Task: estimate the r2SCAN + spin-orbit coupling result for hole carriers in AuInTe₂ (space group I-42m, no. 121).
Answer: Seebeck coefficient S at T = 900 K and doping concentration 1e+18 cm⁻³ 737 μV K⁻¹, Seebeck coefficient S at T = 900 K and doping concentration 1e+19 cm⁻³ 544 μV K⁻¹, Seebeck coefficient S at T = 900 K and doping concentration 1e+20 cm⁻³ 346 μV K⁻¹ and Seebeck coefficient S at T = 900 K and doping concentration 1e+21 cm⁻³ 156 μV K⁻¹